Computed values

monoclinic Si₂GeN₄ (space group P2₁/m, no. 11) was studied in PBEsol, where its shortest interatomic distance d_min equals 1.732 Å.
Within PBEsol, monoclinic Nb₂Ta₂TiN₅ (space group C2/m, no. 12) is found to have a shortest interatomic distance d_min of 2.087 Å.
Within PBE, monoclinic ZnCdMg₂O₄ (space group Cm, no. 8) is found to have a shortest interatomic distance d_min of 1.975 Å.
monoclinic Ga₂InN₃ (space group Cm, no. 8) was studied in PBE, where its shortest interatomic distance d_min equals 1.941 Å.
Within PBEsol, monoclinic Rh₅Ru (space group C2/m, no. 12) is found to have a shortest interatomic distance d_min of 2.645 Å.
Ta3Ge4Si2 (space group C2) was studied in PBEsol, where its shortest interatomic distance d_min equals 2.547 Å.
monoclinic SiO₂ (space group Cc, no. 9) was studied in r2SCAN, where its shortest interatomic distance d_min equals 1.603 Å.
monoclinic SnZnHf₄ (space group C2/m, no. 12) was studied in PBEsol, where its shortest interatomic distance d_min equals 2.872 Å.